According to LDA, Ca3Ga3N5 (P-1) has a binding energy of a hydrogen-like donor of 12.5 meV, an orbital radius of a hydrogen-like donor of 31.4 Å and a static permittivity that screens a point charge of 18.3.
According to r2SCAN, the (1 0 0) face of orthorhombic Nd11Ir4Tl9 (Cmmm) has a surface energy of 0.91 J/m2.
At the r2SCAN level, tetragonal Pd5TlSi (P4/mmm) shows a shear modulus of 51 GPa and a Young's modulus of 138 GPa.
According to r2SCAN+rVV10, the (2 1 1) face of tetragonal InGaBi2 (I-42d) has a surface energy of 0.52 J/m2.
At the DD-RSH-CAM with spin-orbit coupling level, stannite Cu2ZnGeS4 (I-42m) shows a calculated band gap of 2.13 eV. In the lab, it shows a band gap of 2.25 eV (stannite, 300 K, direct).
At the HSE06 level, K2Cu2ThS4 (C2/m) shows a magnetic moment of 0.00 μB/atom.
According to r2SCAN with independent particles and HSE06's gap, calcite-type AlBO3 (gap: HSE06, wavelength: 193, thickness: 500) has a spread of the onset of absorption between polarisations of 0.11 eV, an absorption coefficient at 193 nm of 0.00 per μm, a limiting solar efficiency of a film 500 nm thick of 0.0 %, an electronic permittivity by independent particles of 2.92 and a Abbe number of 92.9.
At the r2SCAN level, the (211) surface of La4Bi3 (I-43d) (remark: on the first side of (211), with the saddle 0.14 eV below the gas) shows a barrier to splitting gaseous H2 in r2SCAN of 0 eV.
At the the study of adsorption in HSE06 (starting from r2SCAN's structures) level, the (1 0 0) face of monoclinic TiNb5C4 (C2/m) shows an adsorption energy of H by HSE06 of -1.205 eV.
At the r2SCAN level, monoclinic Ho2Ta3Ge4 (P21/c) (remark: 4f moments left out) shows a magnetic moment of 0.00 μB/atom.
At the the study of a defect (r2SCAN+rVV10, against HSE06's band edges) level, the point defect C_i in monoclinic AgZnInSe3 (Cm) shows a defect's formation energy in mid-gap, under the growth that favours it of 4.24 eV and an interstitial's formation energy in mid-gap, from its element of 4.24 eV.
According to the study of doping limits (r2SCAN, against HSE06's band edges), tetragonal Sr5La6Nb4O24 (I41/a) has a p-type doping limit above the valence-band top of 1.90 eV and a n-type doping limit below the conduction-band bottom of 1.097 eV.